First-principles data

* ZnMg3Se4 (space group P-43m), magnesium on the zinc site: the study of a defect in DD-RSH-CAM (with r2SCAN+rVV10's lattice and size correction) donor ionisation energy EC − ED calculated with DD-RSH-CAM 3.96 eV, distance of the deepest charge transition level from the closer band edge, calculated with DD-RSH-CAM 0.14 eV
* β-SiC, fluorine interstitial defect: the study of a defect in DD-RSH-CAM (with r2SCAN's lattice and size correction) donor ionisation energy EC − ED calculated with DD-RSH-CAM 1.16 eV, EA − E_VBM of the defect (DD-RSH-CAM) 1.30 eV, distance of the deepest charge transition level from the closer band edge, calculated with DD-RSH-CAM 1.16 eV
* Hg3MgTe4 (space group P-43m), substitutional krypton on the tellurium site: a hydrogen-like model (on r2SCAN+rVV10's band mass) (remark: a hydrogen-like estimate) donor ionisation energy EC − ED calculated with DD-RSH-CAM 0.00 eV, distance of the deepest charge transition level from the closer band edge, calculated with DD-RSH-CAM 0.01 eV
* Sn2Te5 (space group C2/m), hydrogen interstitial defect: the study of a defect in DD-RSH-CAM (with r2SCAN+rVV10's lattice and size correction) donor ionisation energy EC − ED calculated with DD-RSH-CAM 0.07 eV, EA − E_VBM of the defect (DD-RSH-CAM) 0.30 eV, distance of the deepest charge transition level from the closer band edge, calculated with DD-RSH-CAM 0.07 eV, E_f(H_i⁺) at the VBM (DD-RSH-CAM, relative to H2 gas) 1.34 eV
* Ti6BaO13 (space group P-1), substitutional aluminum on the titanium site: the study of a defect in DD-RSH-CAM (with r2SCAN's lattice and size correction) donor ionisation energy EC − ED calculated with DD-RSH-CAM 3.33 eV, EA − E_VBM of the defect (DD-RSH-CAM) 2.09 eV, distance of the deepest charge transition level from the closer band edge, calculated with DD-RSH-CAM 2.09 eV
* Sb2F7 (space group P21/m), fluorine self-interstitial: the study of a defect in DD-RSH-CAM (on r2SCAN+rVV10's structures) donor ionisation energy EC − ED calculated with DD-RSH-CAM 3.42 eV, EA − E_VBM of the defect (DD-RSH-CAM) 4.27 eV
* Sr5Bi3N (space group I4/mcm), interstitial Sr: the study of a defect in DD-RSH-CAM (in r2SCAN+rVV10's lattice) donor ionisation energy EC − ED calculated with DD-RSH-CAM 0.17 eV, distance of the deepest charge transition level from the closer band edge, calculated with DD-RSH-CAM 0.32 eV
* Al3GaAs4 (space group P-43m), carbon interstitial defect: the study of a defect in DD-RSH-CAM (with r2SCAN's lattice and size correction) donor ionisation energy EC − ED calculated with DD-RSH-CAM 1.50 eV, EA − E_VBM of the defect (DD-RSH-CAM) 1.67 eV